Computed values

crystal, space group, case, theory, remark, result
WAs₂O₇, "P2₁, No. 4", -, r2SCAN+U, -, first-step weight loss due to O₂ release 3.6 %
RbGa3O5, P212121, interstitial H, "derived from HSE06, and from the study of a defect (r2SCAN, against HSE06's band edges)", -, H⁺ formation energy at the hydrogen donor level 1.52 eV
Al2SiS2, R3m, -, r2SCAN+D4, -, net spin moment 0.00 μB/atom
Lu₃RuC, "P4/mmm, No. 123", Heᵢ, DFT-r2SCAN, -, change in the cell's net magnetic moment due to a single helium interstitial 0.00 μB
Y5Ga4, Pnma, -, DFT-r2SCAN, -, bulk modulus B 66 GPa
BaMgO₂ (101̄2) surface, "P3₁21, No. 152", -, DFT-r2SCAN, -, valence band maximum below the vacuum level 3.46 eV
YCu2ScTe2Se2, P3m1, interstitial H, the study of a defect in HSE06 (with r2SCAN's lattice and size correction), -, "HSE06 donor charge transition level below the conduction band minimum 1.14 eV; HSE06 defect acceptor level above the VBM 0.25 eV; deepest defect level from the nearest band edge (HSE06) 0.25 eV; E_f(H_i⁺, EF = E_VBM) from HSE06 referenced to H₂(g) 1.48 eV"
Dy₂Ru₂GaSi₃, "Pm, No. 6", -, DFT-r2SCAN, 4f moments left out, net spin moment 0.00 μB/atom